A knocked-on silicon atom in silicon(IV) oxide (SiO2) (α-quartz phase, primary knock-on atom with 4 bonds to O, 180 atoms, T = 0 K, initial velocity along [-0.06 -0.94 1 0.29] at 48° to one of its bond vectors, aimed 1.2 Å off the O atom 1.1 Å ahead) was studied in r2SCAN molecular dynamics, where its greatest kinetic energy of any other atom (after a recoil of 11.9 eV) equals 1.4 eV, its greatest kinetic energy of any other atom (after a recoil of 17.2 eV) equals 1.8 eV, its greatest kinetic energy of any other atom (after a recoil of 20.6 eV) equals 2.1 eV, its greatest kinetic energy of any other atom (after a recoil of 24.8 eV) equals 3.4 eV, its greatest kinetic energy of any other atom (after a recoil of 29.7 eV) equals 2.6 eV and its greatest kinetic energy of any other atom (after a recoil of 32.6 eV) equals 3.2 eV. The Ti_Hf–F_O pair in monoclinic hafnium dioxide in P21/c, no. 14 (at the O site with 3 Hf neighbors (average distance 2.08 Å), spin moment 0 μB in the +1 charge state and 1 μB in the 0 charge state, with the 0 charge state in a metastable structure) was studied in DFT-HSE06, where its transition level above valence band (+1/0) equals 3.35 eV and its transition level below conduction band (+1/0) equals 2.37 eV. A Re_Al center in alpha-aluminium oxide (charge +2, spin 1, about C1 symmetry, nucleus: Al with 6 O at 1.84 to 1.96 Å, 3.33 Å from the atom with the most spin, the higher in axial coupling's size of 2 such) was studied in DD-PBE0 on HSE06 geometries, where its quadrupole coupling eQVzz/h of ²⁷Al equals -1.96 MHz and its net spin on the atom (in its Voronoi cell) equals 0.006 electrons.